DFT results

Q: What does r2SCAN meta-GGA give for LaYGa2 (space group Amm2, No. 38)?
A: The computed band gap Eg is 0.00 eV.

Task: estimate the HSE06 hybrid DFT result for LaCd2 (space group Fd-3m, No. 227).
Answer: heat of formation -0.39 eV atom⁻¹

Q: What does PET-OMat-S (machine-learned potential) give for PdNi2AgSn2 (space group Cmmm, No. 65)?
A: The atomic volume is 18.3 Å^3/atom.

Task: estimate the HSE06 hybrid DFT result for TiSiP2 (space group Pm, No. 6).
Answer: lowest zone-center optical phonon frequency (negative if imaginary) 90.85 cm-1

Task: estimate the RS-DDH result for Hg2MgZn3S6 (space group Cm, No. 8).
Answer: computed band gap Eg 2.03 eV

Task: estimate the DFT (PBEsol) result for TiMoN (space group P4/nmm, No. 129) (remark: without LO-TO splitting).
Answer: highest-frequency Γ mode without LO–TO splitting 634 cm-1

Task: estimate the DFT (PBEsol) result for ScZrN (space group P-6m2, No. 187) (-0.75% equibiaxial strain in (11-20)) (remark: without LO-TO splitting).
Answer: highest-frequency Γ mode without LO–TO splitting 563 cm-1

Q: What does PET-MAD-S 1.6 (machine-learned potential) give for hexagonal diamond elemental silicon?
A: The lowest zone-center optical phonon frequency (negative if imaginary) is 118.8 cm-1, the Tr(κL)/3 at 300 K is 129.9 W m-1 K-1, the lattice contribution to the thermal conductivity normal to the c axis at 300 K is 130.1 W m-1 K-1, the c-axis component of the lattice thermal conductivity tensor at 300 K is 129.5 W m-1 K-1 and the Tr(κL)/3 at 300 K with zero isotopic mass variance is 139.2 W m-1 K-1.
Experiment gives Si (Fd-3m) a thermal conductivity of 150 W/(m K) (bulk). Experiment gives Si (cubic, Fd-3m) a thermal conductivity of 149 W/(m K) (single crystal). Experiment gives Si (diamond, Fd-3m) a thermal conductivity of 1.5 W/(cm K).